Relaxed structures from a DFT study of W5Si3 (I4/mcm); W5Si3-type structure, in shear on (110) along [001]

They can include metastable forms, forms that only their symmetry keeps from distorting, and reference structures, such as a clean host or a free molecule. Many lattices were held, and may come from another functional.

The crystal (W5Si3), relaxed in r2SCAN with its shear strain held at 1.4% and its other strains free:
{"group": "C2/m", "cell": {"a": 4.938, "b": 13.594, "c": 7.201, "beta": 109.25}, "sites": [["Si", "4g", 0, 0.2501, 0], ["Si", "4h", 0, 0.3322, 0.5], ["Si", "4i", 0.1653, 0, 0.8357], ["W", "4i", 0.2495, 0.5, 0.499], ["W", "8j", 0.1002, 0.1759, 0.7008], ["W", "8j", 0.1759, 0.3996, 0.8518]]}

The crystal (W5Si3), relaxed in r2SCAN with its shear strain held at 3.5% and its other strains free:
{"group": "C2/m", "cell": {"a": 4.94, "b": 13.588, "c": 7.16, "beta": 108.16}, "sites": [["Si", "4g", 0, 0.2503, 0], ["Si", "4h", 0, 0.3322, 0.5], ["Si", "4i", 0.1618, 0, 0.836], ["W", "4i", 0.249, 0.5, 0.4977], ["W", "8j", 0.0999, 0.1759, 0.7008], ["W", "8j", 0.1757, 0.3995, 0.8518]]}

The crystal (W5Si3), relaxed in r2SCAN with its shear strain held at 7% and its other strains free:
{"group": "C2/m", "cell": {"a": 4.946, "b": 13.568, "c": 7.105, "beta": 106.32}, "sites": [["Si", "4g", 0, 0.2503, 0], ["Si", "4h", 0, 0.3323, 0.5], ["Si", "4i", 0.1568, 0, 0.837], ["W", "4i", 0.2482, 0.5, 0.4956], ["W", "8j", 0.0987, 0.1758, 0.7004], ["W", "8j", 0.1749, 0.3994, 0.8513]]}

The crystal (W5Si3), relaxed in r2SCAN with its shear strain held at 10.5% and its other strains free:
{"group": "C2/m", "cell": {"a": 4.954, "b": 13.539, "c": 7.069, "beta": 104.44}, "sites": [["Si", "4g", 0, 0.2502, 0], ["Si", "4h", 0, 0.3324, 0.5], ["Si", "4i", 0.1526, 0, 0.8388], ["W", "4i", 0.2477, 0.5, 0.4937], ["W", "8j", 0.0963, 0.1755, 0.6996], ["W", "8j", 0.173, 0.3993, 0.8504]]}

The crystal (W5Si3), relaxed in r2SCAN with its shear strain held at 14% and its other strains free:
{"group": "C2/m", "cell": {"a": 4.962, "b": 13.493, "c": 7.057, "beta": 102.52}, "sites": [["Si", "4g", 0, 0.2496, 0], ["Si", "4h", 0, 0.3325, 0.5], ["Si", "4i", 0.1485, 0, 0.8413], ["W", "4i", 0.2474, 0.5, 0.4916], ["W", "8j", 0.0931, 0.1751, 0.6986], ["W", "8j", 0.1685, 0.3994, 0.8488]]}

The crystal (W5Si3), relaxed in r2SCAN with its shear strain held at 17.5% and its other strains free:
{"group": "C2/m", "cell": {"a": 4.983, "b": 13.403, "c": 7.071, "beta": 100.61}, "sites": [["Si", "4g", 0, 0.2478, 0], ["Si", "4h", 0, 0.3318, 0.5], ["Si", "4i", 0.1406, 0, 0.8453], ["W", "4i", 0.2474, 0.5, 0.489], ["W", "8j", 0.0867, 0.1745, 0.6983], ["W", "8j", 0.1565, 0.3997, 0.8447]]}

The crystal (W5Si3), relaxed in r2SCAN with its shear strain held at 21% and its other strains free:
{"group": "C2/m", "cell": {"a": 5.0, "b": 13.328, "c": 7.096, "beta": 98.69}, "sites": [["Si", "4g", 0, 0.2456, 0], ["Si", "4h", 0, 0.3316, 0.5], ["Si", "4i", 0.1349, 0, 0.8488], ["W", "4i", 0.2479, 0.5, 0.487], ["W", "8j", 0.0804, 0.1742, 0.6968], ["W", "8j", 0.1458, 0.4, 0.8411]]}

The crystal (W5Si3), relaxed in r2SCAN with its shear strain held at 24.5% and its other strains free:
{"group": "C2/m", "cell": {"a": 4.999, "b": 13.278, "c": 7.139, "beta": 96.71}, "sites": [["Si", "4g", 0, 0.257, 0], ["Si", "4h", 0, 0.1679, 0.5], ["Si", "4i", 0.1336, 0.5, 0.8514], ["W", "4i", 0.2483, 0, 0.485], ["W", "8j", 0.0746, 0.326, 0.6939], ["W", "8j", 0.1391, 0.1001, 0.8388]]}

The crystal (W5Si3), relaxed in r2SCAN with its shear strain held at 28% and its other strains free:
{"group": "C2/m", "cell": {"a": 4.804, "b": 13.101, "c": 7.626, "beta": 93.75}, "sites": [["Si", "4g", 0, 0.2929, 0], ["Si", "4h", 0, 0.1693, 0.5], ["Si", "4i", 0.0256, 0.5, 0.8282], ["W", "4i", 0.2483, 0.5, 0.499], ["W", "8j", 0.0169, 0.3256, 0.6837], ["W", "8j", 0.0191, 0.1068, 0.828]]}

The crystal (W5Si3), relaxed in r2SCAN with its shear strain held at 26.25% and its other strains free:
{"group": "C2/m", "cell": {"a": 4.991, "b": 13.249, "c": 7.181, "beta": 95.68}, "sites": [["Si", "4g", 0, 0.259, 0], ["Si", "4h", 0, 0.1676, 0.5], ["Si", "4i", 0.1338, 0.5, 0.8529], ["W", "4i", 0.2487, 0, 0.484], ["W", "8j", 0.0701, 0.326, 0.6916], ["W", "8j", 0.1344, 0.1003, 0.837]]}

The crystal (W5Si3), relaxed in r2SCAN with its shear strain held at 27.12% and its other strains free:
{"group": "C2/m", "cell": {"a": 4.98, "b": 13.235, "c": 7.213, "beta": 95.14}, "sites": [["Si", "4g", 0, 0.2606, 0], ["Si", "4h", 0, 0.1674, 0.5], ["Si", "4i", 0.1315, 0.5, 0.8529], ["W", "4i", 0.249, 0, 0.4839], ["W", "8j", 0.0662, 0.326, 0.6899], ["W", "8j", 0.1298, 0.1005, 0.8355]]}

The crystal (W5Si3), relaxed in r2SCAN with its shear strain held at 25.5% and its other strains free:
{"group": "C2/m", "cell": {"a": 4.993, "b": 13.263, "c": 7.164, "beta": 96.12}, "sites": [["Si", "4g", 0, 0.2581, 0], ["Si", "4h", 0, 0.1677, 0.5], ["Si", "4i", 0.1337, 0.5, 0.8522], ["W", "4i", 0.2485, 0, 0.4844], ["W", "8j", 0.072, 0.326, 0.6926], ["W", "8j", 0.1365, 0.1002, 0.8377]]}

The crystal (W5Si3), relaxed in PBEsol with its shear strain held at 1.4% and its other strains free:
{"group": "C2/m", "cell": {"a": 4.927, "b": 13.573, "c": 7.19, "beta": 109.23}, "sites": [["Si", "4g", 0, 0.2501, 0], ["Si", "4h", 0, 0.3318, 0.5], ["Si", "4i", 0.1655, 0, 0.8364], ["W", "4i", 0.2495, 0.5, 0.499], ["W", "8j", 0.1002, 0.1755, 0.7006], ["W", "8j", 0.1753, 0.3997, 0.851]]}

The crystal (W5Si3), relaxed in PBEsol with its shear strain held at 3.5% and its other strains free:
{"group": "C2/m", "cell": {"a": 4.929, "b": 13.566, "c": 7.148, "beta": 108.15}, "sites": [["Si", "4g", 0, 0.2502, 0], ["Si", "4h", 0, 0.3319, 0.5], ["Si", "4i", 0.1619, 0, 0.8366], ["W", "4i", 0.249, 0.5, 0.4977], ["W", "8j", 0.1, 0.1755, 0.7006], ["W", "8j", 0.1749, 0.3997, 0.8509]]}

The crystal (W5Si3), relaxed in PBEsol with its shear strain held at 7% and its other strains free:
{"group": "C2/m", "cell": {"a": 4.936, "b": 13.542, "c": 7.095, "beta": 106.31}, "sites": [["Si", "4g", 0, 0.2502, 0], ["Si", "4h", 0, 0.3319, 0.5], ["Si", "4i", 0.1567, 0, 0.8377], ["W", "4i", 0.2482, 0.5, 0.4956], ["W", "8j", 0.0991, 0.1754, 0.7003], ["W", "8j", 0.1737, 0.3996, 0.8504]]}

The crystal (W5Si3), relaxed in PBEsol with its shear strain held at 10.5% and its other strains free:
{"group": "C2/m", "cell": {"a": 4.944, "b": 13.506, "c": 7.06, "beta": 104.43}, "sites": [["Si", "4g", 0, 0.2498, 0], ["Si", "4h", 0, 0.332, 0.5], ["Si", "4i", 0.1521, 0, 0.8396], ["W", "4i", 0.2476, 0.5, 0.4936], ["W", "8j", 0.0969, 0.1751, 0.6994], ["W", "8j", 0.1711, 0.3995, 0.8493]]}

The crystal (W5Si3), relaxed in PBEsol with its shear strain held at 14% and its other strains free:
{"group": "C2/m", "cell": {"a": 4.955, "b": 13.451, "c": 7.05, "beta": 102.51}, "sites": [["Si", "4g", 0, 0.2491, 0], ["Si", "4h", 0, 0.3319, 0.5], ["Si", "4i", 0.1473, 0, 0.8424], ["W", "4i", 0.2473, 0.5, 0.4914], ["W", "8j", 0.0931, 0.1747, 0.6985], ["W", "8j", 0.1654, 0.3996, 0.8473]]}

The crystal (W5Si3), relaxed in PBEsol with its shear strain held at 17.5% and its other strains free:
{"group": "C2/m", "cell": {"a": 4.98, "b": 13.349, "c": 7.064, "beta": 100.62}, "sites": [["Si", "4g", 0, 0.2469, 0], ["Si", "4h", 0, 0.3312, 0.5], ["Si", "4i", 0.139, 0, 0.847], ["W", "4i", 0.2475, 0.5, 0.4887], ["W", "8j", 0.0862, 0.1742, 0.6979], ["W", "8j", 0.152, 0.3998, 0.8426]]}

The crystal (W5Si3), relaxed in PBEsol with its shear strain held at 21% and its other strains free:
{"group": "C2/m", "cell": {"a": 4.992, "b": 13.284, "c": 7.088, "beta": 98.69}, "sites": [["Si", "4g", 0, 0.2448, 0], ["Si", "4h", 0, 0.3314, 0.5], ["Si", "4i", 0.1356, 0, 0.8504], ["W", "4i", 0.248, 0.5, 0.4868], ["W", "8j", 0.0807, 0.1739, 0.6961], ["W", "8j", 0.1438, 0.3999, 0.8397]]}

The crystal (W5Si3), relaxed in PBEsol with its shear strain held at 28% and its other strains free:
{"group": "C2/m", "cell": {"a": 4.79, "b": 13.048, "c": 7.615, "beta": 93.72}, "sites": [["Si", "4g", 0, 0.2939, 0], ["Si", "4h", 0, 0.1692, 0.5], ["Si", "4i", 0.028, 0.5, 0.8308], ["W", "4i", 0.2479, 0.5, 0.4976], ["W", "8j", 0.0169, 0.3257, 0.6833], ["W", "8j", 0.0194, 0.1068, 0.8277]]}

The crystal (W5Si3), relaxed in PBEsol with its shear strain held at 26.25% and its other strains free:
{"group": "C2/m", "cell": {"a": 4.977, "b": 13.195, "c": 7.183, "beta": 95.65}, "sites": [["Si", "4g", 0, 0.2604, 0], ["Si", "4h", 0, 0.1679, 0.5], ["Si", "4i", 0.1363, 0.5, 0.8549], ["W", "4i", 0.249, 0, 0.4839], ["W", "8j", 0.0696, 0.3264, 0.6904], ["W", "8j", 0.1317, 0.1007, 0.8351]]}

The crystal (W5Si3), relaxed in PBEsol with its shear strain held at 24.5% and its other strains free:
{"group": "C2/m", "cell": {"a": 4.985, "b": 13.226, "c": 7.142, "beta": 96.67}, "sites": [["Si", "4g", 0, 0.2583, 0], ["Si", "4h", 0, 0.1682, 0.5], ["Si", "4i", 0.1359, 0.5, 0.8534], ["W", "4i", 0.2485, 0, 0.4848], ["W", "8j", 0.0741, 0.3263, 0.6927], ["W", "8j", 0.1365, 0.1004, 0.8369]]}

The crystal (W5Si3), relaxed in RPBE with its shear strain held at 1.4% and its other strains free:
{"group": "C2/m", "cell": {"a": 4.997, "b": 13.722, "c": 7.271, "beta": 109.29}, "sites": [["Si", "4g", 0, 0.2501, 0], ["Si", "4h", 0, 0.332, 0.5], ["Si", "4i", 0.1653, 0, 0.8361], ["W", "4i", 0.2495, 0.5, 0.4989], ["W", "8j", 0.1001, 0.1756, 0.7008], ["W", "8j", 0.1755, 0.3996, 0.8512]]}

The crystal (W5Si3), relaxed in RPBE with its shear strain held at 3.5% and its other strains free:
{"group": "C2/m", "cell": {"a": 4.999, "b": 13.714, "c": 7.229, "beta": 108.21}, "sites": [["Si", "4g", 0, 0.2502, 0], ["Si", "4h", 0, 0.332, 0.5], ["Si", "4i", 0.1616, 0, 0.8364], ["W", "4i", 0.2488, 0.5, 0.4974], ["W", "8j", 0.0997, 0.1756, 0.7008], ["W", "8j", 0.1753, 0.3995, 0.8511]]}

The crystal (W5Si3), relaxed in RPBE with its shear strain held at 7% and its other strains free:
{"group": "C2/m", "cell": {"a": 5.007, "b": 13.689, "c": 7.175, "beta": 106.38}, "sites": [["Si", "4g", 0, 0.2503, 0], ["Si", "4h", 0, 0.3321, 0.5], ["Si", "4i", 0.1563, 0, 0.8375], ["W", "4i", 0.248, 0.5, 0.4951], ["W", "8j", 0.0984, 0.1754, 0.7004], ["W", "8j", 0.1743, 0.3994, 0.8505]]}

The crystal (W5Si3), relaxed in RPBE with its shear strain held at 10.5% and its other strains free:
{"group": "C2/m", "cell": {"a": 5.016, "b": 13.654, "c": 7.141, "beta": 104.5}, "sites": [["Si", "4g", 0, 0.25, 0], ["Si", "4h", 0, 0.3321, 0.5], ["Si", "4i", 0.1517, 0, 0.8394], ["W", "4i", 0.2474, 0.5, 0.493], ["W", "8j", 0.0958, 0.1751, 0.6996], ["W", "8j", 0.1719, 0.3993, 0.8495]]}

The crystal (W5Si3), relaxed in RPBE with its shear strain held at 14% and its other strains free:
{"group": "C2/m", "cell": {"a": 5.027, "b": 13.598, "c": 7.132, "beta": 102.57}, "sites": [["Si", "4g", 0, 0.2493, 0], ["Si", "4h", 0, 0.332, 0.5], ["Si", "4i", 0.1469, 0, 0.8422], ["W", "4i", 0.247, 0.5, 0.4906], ["W", "8j", 0.0917, 0.1747, 0.6986], ["W", "8j", 0.1662, 0.3994, 0.8474]]}

The crystal (W5Si3), relaxed in RPBE with its shear strain held at 17.5% and its other strains free:
{"group": "C2/m", "cell": {"a": 5.055, "b": 13.49, "c": 7.148, "beta": 100.69}, "sites": [["Si", "4g", 0, 0.247, 0], ["Si", "4h", 0, 0.3313, 0.5], ["Si", "4i", 0.1384, 0, 0.8468], ["W", "4i", 0.2472, 0.5, 0.4879], ["W", "8j", 0.0847, 0.1741, 0.6984], ["W", "8j", 0.1524, 0.3997, 0.8426]]}

The crystal (W5Si3), relaxed in RPBE with its shear strain held at 21% and its other strains free:
{"group": "C2/m", "cell": {"a": 5.068, "b": 13.422, "c": 7.171, "beta": 98.77}, "sites": [["Si", "4g", 0, 0.2449, 0], ["Si", "4h", 0, 0.3315, 0.5], ["Si", "4i", 0.1349, 0, 0.85], ["W", "4i", 0.2476, 0.5, 0.4859], ["W", "8j", 0.0796, 0.1738, 0.6966], ["W", "8j", 0.1445, 0.3998, 0.8399]]}

The crystal (W5Si3), relaxed in RPBE with its shear strain held at 15.75% and its other strains free:
{"group": "C2/m", "cell": {"a": 5.043, "b": 13.541, "c": 7.138, "beta": 101.64}, "sites": [["Si", "4g", 0, 0.2482, 0], ["Si", "4h", 0, 0.3316, 0.5], ["Si", "4i", 0.142, 0, 0.8445], ["W", "4i", 0.2471, 0.5, 0.4892], ["W", "8j", 0.0883, 0.1744, 0.6987], ["W", "8j", 0.1589, 0.3995, 0.8449]]}

The crystal (W5Si3), relaxed in RPBE with its shear strain held at 24.5% and its other strains free:
{"group": "C2/m", "cell": {"a": 5.064, "b": 13.372, "c": 7.218, "beta": 96.77}, "sites": [["Si", "4g", 0, 0.2578, 0], ["Si", "4h", 0, 0.168, 0.5], ["Si", "4i", 0.1361, 0.5, 0.8529], ["W", "4i", 0.2481, 0, 0.4839], ["W", "8j", 0.0743, 0.3264, 0.6935], ["W", "8j", 0.1389, 0.1005, 0.8377]]}

The crystal (W5Si3), relaxed in RPBE with its shear strain held at 28% and its other strains free:
{"group": "C2/m", "cell": {"a": 4.861, "b": 13.21, "c": 7.697, "beta": 93.79}, "sites": [["Si", "4g", 0, 0.2931, 0], ["Si", "4h", 0, 0.1693, 0.5], ["Si", "4i", 0.0276, 0.5, 0.831], ["W", "4i", 0.2479, 0.5, 0.4977], ["W", "8j", 0.0171, 0.3259, 0.6838], ["W", "8j", 0.0186, 0.1068, 0.8276]]}

The crystal (W5Si3), relaxed in RPBE with its shear strain held at 27.12% and its other strains free:
{"group": "C2/m", "cell": {"a": 5.043, "b": 13.33, "c": 7.294, "beta": 95.2}, "sites": [["Si", "4g", 0, 0.2613, 0], ["Si", "4h", 0, 0.1676, 0.5], ["Si", "4i", 0.1354, 0.5, 0.8547], ["W", "4i", 0.249, 0, 0.4828], ["W", "8j", 0.0658, 0.3266, 0.6896], ["W", "8j", 0.1303, 0.1008, 0.8345]]}

The crystal (W5Si3), relaxed in RPBE with its shear strain held at 25.63% and its other strains free:
{"group": "C2/m", "cell": {"a": 5.057, "b": 13.357, "c": 7.246, "beta": 96.1}, "sites": [["Si", "4g", 0, 0.2589, 0], ["Si", "4h", 0, 0.1679, 0.5], ["Si", "4i", 0.1367, 0.5, 0.8539], ["W", "4i", 0.2483, 0, 0.4832], ["W", "8j", 0.0713, 0.3265, 0.6921], ["W", "8j", 0.1363, 0.1005, 0.8365]]}

The crystal (W5Si3), relaxed in RPBE with its shear strain held at 26.25% and its other strains free:
{"group": "C2/m", "cell": {"a": 5.051, "b": 13.348, "c": 7.264, "beta": 95.72}, "sites": [["Si", "4g", 0, 0.2597, 0], ["Si", "4h", 0, 0.1677, 0.5], ["Si", "4i", 0.1364, 0.5, 0.8542], ["W", "4i", 0.2486, 0, 0.483], ["W", "8j", 0.0692, 0.3265, 0.6911], ["W", "8j", 0.1342, 0.1006, 0.8358]]}
